Computed values

| Formula | Space group | Case | Method | Remark | Result |
|---|---|---|---|---|---|
| Bi2Sb4S3Te6 | Cm | sheet, 1 layer | HISS | - | calculated band gap 1.06 eV |
| MgPtO3 | R3c, #161 | - | SCAN | - | median energy of the optical transitions 4.498 eV |
| Ge7Sb | R3m, #160 | - | r2SCAN+SOC | doubtful: the k-mesh, or the interpolation on it, may be too coarse | density of states within about 0.4 eV of the Fermi level 0.579 states/eV per atom |
| ZrPd5In4 (110) | P4/mmm, #123 | d_slab = 9.4 Å | HSE06 | - | calculated band gap 0.00 eV |
| CaRhNiSi2 | I-4m2, #119 | - | MACE-MPA-0 (machine-learned potential) | - | volume 16.2 Å³/atom |
| Cs3H2F | P-3m1, #164 | neutral Li interstitial, 24-atom supercell, referenced to the pure elements | r2SCAN | - | defect formation energy 1.06 eV |
| Ca2AuN (110) | Cmcm, #63 | d_slab = 10.3 Å | HSE06+D3(BJ) | - | calculated smallest direct gap 0.408 eV |
| Cs2HfCl4Br2 | C2/m | (100) surface, 12.7 Å film | r2SCAN+SOC | - | electron affinity 2.24 eV |